{"formula": "TiO₂ in the rutile structure with Ti partially replaced by In and W (2 and 1, respectively, in 16 formula units)", "case": "most favorable arrangement found, P1 symmetry, no external stress", "xc": "r2SCAN+rVV10", "remark": "not checked against measurements; the rutile cell can't hold a distortion that may lower it", "O-projected weight of the valence band edge": 0.98, "Ti character of the CBM": 0.72, "W character of the CBM": 0.14, "O character of the CBM": 0.12}
{"formula": "titanium disilicide", "sg": "Cmcm", "case": "Bᵢ, most favorable position, B surrounded by 3 Si and 2 Ti atoms", "xc": "DFT (r2SCAN)", "partial charge on boron from Bader analysis [e]": -2.16, "B Bader volume [Å³]": 12.9}
{"formula": "elementary step Rh(CH₂CHCH₂)₃* → Rh(CH₂CHCH₂)₂* + CH₂CHCH₂* over Rh(211) in the presence of 7.3 preadsorbed CO species per nm²", "case": "supercell area of 1.78 nm²", "xc": "harmonic transition-state theory on RPBE//rev-vdW-DF2", "remark": "an adsorbed state may be short-lived; may be too fast, as any rise to the separated fragments isn't counted; the reactant is unbound in this method, so this means little", "lg(k_fwd/s⁻¹) at 200 °C": 11.9, "lg(k_fwd/s⁻¹) at 300 °C": 12.0, "lg(k_fwd/s⁻¹) at 400 °C": 12.1}
{"formula": "hydroxylated anatase TiO2(001), with 4.7 terminal OH per nm²", "case": "surface O atom (bonded to 2 H and Ti; donating 2 H bonds to O; 0.3 Å above the adsorbate-free surface's top heavy atom) beside reacted HF (split into F (on Ti) and H (on O)), coverage 0.78 per nm²", "xc": "PBEsol ΔSCF on r2SCAN+rVV10 geometries", "remark": "its lab check passed, but had no case like this; the real surface's full reconstruction is left out; other products may be lower", "BE(O 1s) relative to E_vac of the surface prior to adsorption (single-line experimental calibration) [eV]": 538.85, "EB(O 1s) − EB(substrate O 1s) [eV]": 3.16}
{"formula": "wurtzite gallium mononitride", "sg": "P6₃mc", "case": "Cd_Ga-S_N complex, q = +1, S = 1/2, approximately C1 symmetry", "xc": "r2SCAN on HSE06 geometries", "spin population summed over all Cd atoms [electrons]": 0.03, "spin population summed over all Ga atoms [electrons]": -0.03, "spin population summed over all N atoms [electrons]": 0.99, "spin population summed over all S atoms [electrons]": 0.01}
{"formula": "rutile germanium(IV) oxide", "sg": "P4₂/mnm", "case": "N_O-Va_O complex, charge +4, C1 but nearly Cs symmetry, local vibrational mode: the 2nd highest of 2, mainly a stretch of Ge-N", "xc": "DFT (r2SCAN)", "remark": "its lab check passed, but had no case like this", "isotopic shift in harmonic frequency on replacing the defect's ¹⁴N with ¹⁵N [cm⁻¹]": -27.5}
{"formula": "tantalum(III) nitride", "sg": "P6̄2m", "case": "argon trapped by the tantalum vacancy, energetically preferred site on the tantalum sublattice, argon adjacent to 3 N and 1 Ta", "xc": "DFT (r2SCAN)", "partial charge on argon from Bader analysis [e]": -0.16, "Ar Bader volume [Å³]": 15.6}
{"formula": "AlI₃ on the Al-precovered (16.4 atoms nm⁻²), Al/Sc-terminated Al₃Sc(111) surface", "case": "supercell area of 1.16 nm²", "xc": "rev-vdW-DF2", "remark": "the surface itself rearranges; the layer rearranges into a lower form than its reference; an adsorbed state may be short-lived", "nearest-neighbour distance from adsorbate Al to surface Al [Å]": 2.78, "shortest I–Al bond length between adsorbate and surface [Å]": 2.74, "internal Al-I bond length of the adsorbate [Å]": 2.79}
{"formula": "BiSbTe3", "sg": "P2/m", "case": "Co on Bi's site, an ordered alloy", "xc": "hybrid DFT (HSE06)", "remark": "a further charge may be stable; this method missed its lab check", "highest stable defect charge state [e]": 0.00}
{"formula": "Mg-substituted polar orthorhombic ZrO₂ with Mg on 6.25% of cation sites and 3.12% of the O sites vacant to compensate it", "case": "(111) film under 0% biaxial strain, one quasirandom Zr₃₀Mg₂O₆₂ supercell, lowest of the unconstrained polarization-reversal paths found, 32 f.u. reversed", "xc": "DFT (r2SCAN)", "remark": "not checked against measurements", "switching barrier Eb [meV per formula unit]": 11.6}
{"formula": "SiH₄* → SiH₃* + H* on Cl-precovered, Si-terminated CoSi₂(111) (9.9 Cl/nm²)", "case": "supercell area of 1.12 nm²", "xc": "rev-vdW-DF2", "remark": "this method missed its lab check on clean surfaces' barriers; the surface itself rearranges; the layer has a lower arrangement that the search missed; the layer rearranges into a higher form than its reference, and a lower one may exist; may include a further rebuilding of the surface", "activation energy (Ea) relative to the adsorbed reactant state [eV]": 1.38}
{"formula": "Si(110), with one H on each top Si atom, after replacing 0.8 H per nm² by I", "case": "1.25 nm² cell", "xc": "r2SCAN+rVV10", "average Bader charge, before surface modification, on surface Si atoms that receive 1 added I [e]": 0.67, "post-modification mean Bader charge of surface Si bound to 1 added I [e]": 0.25, "average backbond length to Si before the modification for surface Si bound to 1 of the added I (intact backbonds only) [Å]": 2.346, "avg. Si-Si back bond length, modified surface, intact bonds, surface Si with 1 added I [Å]": 2.344}
{"formula": "Ni at the [11̄0] Σ11 (113) symmetric tilt grain boundary in bcc Mo", "case": "replacing Mo at the most open boundary site, coverage of one solute atom per 0.99 nm²", "xc": "DFT (r2SCAN)", "remark": "this method missed its lab check", "energy of the segregated solute minus that of the solute on a substitutional site in bulk Mo [eV]": -0.11}
{"formula": "α-Al2O3", "sg": "R-3c", "case": "Ge on Al's site next to Si on Al's site, charge +1, spin 1/2, about C1 symmetry, nucleus: O with 3 Al at 1.85 to 1.98 Å and 1 Ge at 1.95 Å, 1.95 Å from the atom with the most spin", "xc": "hybrid DFT (HSE06)", "remark": "this charge is never the stable one", "isotropic hyperfine parameter a for ¹⁷O [MHz]": -150, "axial component of the ¹⁷O hyperfine tensor, (A∥ − A_iso)/2 [MHz]": -21.2, "¹⁷O quadrupolar coupling constant CQ [MHz]": 2.78, "electric field gradient asymmetry parameter": 0.71, "net spin within the atom's Voronoi cell [electrons]": 0.127, "local s-channel spin population (PAW-sphere projection) [electrons]": 0.017}
{"formula": "solid Sr(hmds)2(tmeda)", "case": "molecular crystal, sp. gr. C2/c, Z(primitive) = 2", "xc": "r2SCAN-D4//rev-vdW-DF2", "remark": "the same calculation in rev-vdW-DF2 missed its lab check on differences between like compounds", "static sublimation energy without vibrational contributions [kJ mol⁻¹]": 144.5, "ΔH_sub(298 K) estimated as ΔE_static − 2RT [kJ mol⁻¹]": 139.6, "D4 dispersion correction to the static sublimation energy [kJ mol⁻¹]": 94.3}
{"formula": "amorphous In-Ga-Zn oxide (In:Ga:Zn = 1:1:2)", "case": "O atom (bonded to 1 In, 1 Ga and 1 Zn; 3.34 Å from the defect) at an O vacancy (charge 0; the missing O was bonded to 2 In, 1 Ga and 1 Zn; nearest metals Ga at 1.6 Å, In at 1.9 Å, Zn at 2.3 Å, In at 2.7 Å and Ga at 3.0 Å)", "xc": "HSE06 on r2SCAN geometries", "remark": "such values missed their lab check; a learned potential made the glass; includes a lasting rearrangement of the glass", "¹⁷O quadrupole coupling constant (C_Q) [MHz]": 5.85}
{"formula": "a-InGaO (In:Ga = 1:5)", "case": "O atom (bonded to 1 In and 2 Ga; 3.55 Å from the defect) at interstitial H (charge +1; as a hydroxyl; nearest metals Ga at 2.5 Å, Ga at 2.6 Å, In at 2.8 Å, Ga at 2.8 Å and In at 2.9 Å)", "xc": "DFT (r2SCAN)", "remark": "such values missed their lab check; a learned potential made the glass", "¹⁷O quadrupole coupling constant (C_Q) [MHz]": 5.70, "quadrupolar asymmetry parameter ηQ": 0.49}
{"formula": "OH⁻-mediated Si–O bond scission in the SiO₂ model cluster Si(OSiH₃)F₂-OSiH₃ in water", "case": "microsolvated by 6 extra waters, 1 mol/L etchant, associative route", "xc": "ωB97M-V/SMD//B3LYP-D4", "remark": "this method missed its lab check", "ΔE_elec of the reactant complex vs. separated reactants [kJ mol⁻¹]": -32.3, "E_elec rel. to isolated reactants (TS1, Si-O formation/H transfer) [kJ mol⁻¹]": -27.5, "relative electronic energy of the first intermediate (adduct, separated reactants = 0) [kJ mol⁻¹]": -132.0, "electronic energy of TS2 (Si–O bond formation) relative to separated reactants [kJ mol⁻¹]": -95.4, "electronic energy of the second reaction intermediate (adduct) measured from the reactants at infinite separation [kJ mol⁻¹]": -101.4, "E_rel of TS3 (2 H transfers, electronic energy, zero at isolated reactants) [kJ mol⁻¹]": -65.3}
{"formula": "extra Ga atom in amorphous SiOₓ with x = 1.75", "case": "+1 charge state, average over supercells", "xc": "DD-PBE0 on r2SCAN geometries", "remark": "not checked against measurements; the glass is a bond-switching model", "ΔE‡ for 10 Å migration from the lowest-energy site [eV]": 0.63}
{"formula": "the gas-phase dissociative ionization e⁻ + Ta(vinyl)Cl4 → TaCl4⁺ + C2H3 + 2 e⁻", "xc": "CCSD(T)//ωB97X-D3(BJ)", "remark": "not checked against measurements", "thermochemical threshold at 0 K [eV]": 9.87}
{"formula": "TMS-functionalized α-cristobalite SiO₂(101) with 2.4 O-TMS and 2.4 OH per nm²", "case": "intact adsorbed Hf(OMe)4, 0.61 nm⁻² coverage", "xc": "r2SCAN on r2SCAN+rVV10 geometries", "remark": "one of several forms of this termination", "vacuum level with the adsorbate relative to that of the adsorbate-free surface [eV]": -0.20}
{"formula": "ordered Hf₀.₅Zr₀.₅O₂", "sg": "Pc", "case": "Y_Zr, polar orthorhombic phase, Hf and Zr in alternate (001) planes, charge 0, spin 1/2, about C1 symmetry, nucleus: Hf with 7 O at 2.05 to 2.21 Å, 2.16 Å from the atom with the most spin", "xc": "r2SCAN on HSE06 geometries", "remark": "a lower, rearranged state exists; the isotropic part lacks core polarization", "isotropic hyperfine coupling constant of ¹⁷⁷Hf [MHz]": -19.2, "¹⁷⁷Hf dipolar HFC A_dip (A∥ = A_iso + 2A_dip) [MHz]": 0.58}
{"formula": "initially bare TiN(100), then modified (N replaced by 3 Cl: 2.8 per nm²)", "case": "recoil ejection of Ti from the surface, kick along the outward normal to the Ti atom, which has 1 Ti-N and 4 Ti-Cl bonds to the surface and lies 0.48 Å below the highest atom, 0.71 nm² cell at 0 K", "xc": "PBEsol on r2SCAN geometries", "remark": "not checked against measurements; the free atom's calculated spin isn't the real one's", "energy cost of removing a neutral titanium atom with all atomic positions fixed [eV]": 11.09}
{"formula": "SiI₃OCH₃* dissociation to SiI₂OCH₃* + I* over Si-terminated HfSi(210) (lattice constants b < c < a)", "xc": "rev-vdW-DF2", "remark": "not checked against measurements; an adsorbate has partly split", "reaction energy with each species adsorbed separately [eV]": -0.92}